| Compound | Case | Theory | Remark | Result |
|---|---|---|---|---|
| wurtzite-structure AlN containing 16.7 at.% magnesium and 16.7 at.% tin relative to total cations | stress-free, one quasi-random Al32Mg8Sn8N48 cell, single domain | r2SCAN+rVV10 | - | e33 (clamped-ion) -0.43 C/m²; internal-relaxation part of the piezoelectric stress coefficient e33 1.99 C/m²; frozen-ion elastic constant C33 419 GPa |
| o-Hf$_{0.5}$Zr$_{0.5}$O$_{2}$ (Pca2₁, polar) | (011) film at -1% biaxial strain, one quasi-random Hf16Zr16O64 cell, single domain, axis 1 the long one and 3 along the polarization as counted from fluorite | r2SCAN+rVV10 | - | e33 (clamped-ion) 0.65 C/m²; internal-relaxation part of the piezoelectric stress coefficient e33 -2.17 C/m²; frozen-ion elastic constant C33 450 GPa |
| polar orthorhombic (Pca21) Hf0.5Zr0.5O2 with Sc on 12.5% of the cation sites and compensating vacancies on 3.12% of the O sites | stress-free, one quasi-random Hf14Zr14Sc4O62 cell, single domain, axis 1 the long one and 3 along the polarization as counted from fluorite | r2SCAN+rVV10 | functionals disagree widely | e33 (clamped-ion) 0.50 C/m²; internal-relaxation part of the piezoelectric stress coefficient e33 -0.55 C/m² |
| polar orthorhombic (Pca21) Hf0.5Zr0.5O2 with Ce on 6.25% of the cation sites | (111) film at +1% biaxial strain, one quasi-random Hf15Zr15Ce2O64 cell, single domain, axis 1 the long one and 3 along the polarization as counted from fluorite | r2SCAN+rVV10 | - | e33 (clamped-ion) 0.64 C/m²; internal-relaxation part of the piezoelectric stress coefficient e33 -2.11 C/m²; frozen-ion elastic constant C33 420 GPa |
| polar orthorhombic (Pca21) HfO2 with Al on 12.5% of the cation sites and F on 6.25% of the anion sites | stress-free, one quasi-random Hf28Al4O60F4 cell, single domain, axis 1 the long one and 3 along the polarization as counted from fluorite | r2SCAN+rVV10 | a more distorted form of the stress-free polar phase is lower | e33 (clamped-ion) 0.48 C/m²; internal-relaxation part of the piezoelectric stress coefficient e33 -2.15 C/m²; frozen-ion elastic constant C33 454 GPa |
| wurtzite GaN doped with 41.7% Sc on the cation sites | (0001) film at +1% biaxial strain, one quasi-random Ga28Sc20N48 cell, single domain | r2SCAN+rVV10 | - | e33 (clamped-ion) -0.79 C/m²; internal-relaxation part of the piezoelectric stress coefficient e33 3.22 C/m²; frozen-ion elastic constant C33 326 GPa |
| Ti-substituted Pca2₁ HfO$_{2}$, 6.25% of cation sites | (111) film at -1% biaxial strain, one quasi-random Hf30Ti2O64 cell, single domain, axis 1 the long one and 3 along the polarization as counted from fluorite | r2SCAN+rVV10 | - | e33 (clamped-ion) 0.64 C/m²; internal-relaxation part of the piezoelectric stress coefficient e33 -2.23 C/m²; frozen-ion elastic constant C33 466 GPa |
| AlN in the wurtzite structure with 4.17% C and 4.17% O anion substitution | stress-free, Al48C2N44O2 cell, single domain | r2SCAN+rVV10 | - | e33 (clamped-ion) -0.42 C/m²; internal-relaxation part of the piezoelectric stress coefficient e33 2.01 C/m²; frozen-ion elastic constant C33 463 GPa |
| wurtzite AlN doped with 25% Sc on the cation sites | stress-free, one quasi-random Al36Sc12N48 cell, single domain | r2SCAN+rVV10 | - | e33 (clamped-ion) -0.50 C/m²; internal-relaxation part of the piezoelectric stress coefficient e33 2.75 C/m²; frozen-ion elastic constant C33 389 GPa |
| Sr- and Mo-codoped o-ZrO$_{2}$ (Pca2₁), Sr at 6.25% and Mo at 6.25% of the cation sublattice | stress-free, one quasi-random Zr28Sr2Mo2O64 cell, single domain, axis 1 the long one and 3 along the polarization as counted from fluorite | r2SCAN+rVV10 | functionals disagree widely | e33 (clamped-ion) 0.63 C/m²; internal-relaxation part of the piezoelectric stress coefficient e33 -3.45 C/m² |
| polar orthorhombic (Pca21) ZrO$_{2}$ with N on 3.12% of the anion sites and compensating vacancies on 1.56% of the O sites | (111) film at -2% biaxial strain, Zr32O61N2 cell, single domain, axis 1 the long one and 3 along the polarization as counted from fluorite | r2SCAN+rVV10 | - | e33 (clamped-ion) 0.62 C/m²; internal-relaxation part of the piezoelectric stress coefficient e33 -2.30 C/m²; frozen-ion elastic constant C33 448 GPa |
| wurtzite Al0.75Sc0.25N with Ca on 4.17% of the cation sites and Si on 4.17% of the cation sites | stress-free, one quasi-random Al32Sc12Si2Ca2N48 cell, single domain | r2SCAN+rVV10 | - | e33 (clamped-ion) -0.50 C/m²; internal-relaxation part of the piezoelectric stress coefficient e33 2.67 C/m²; frozen-ion elastic constant C33 385 GPa |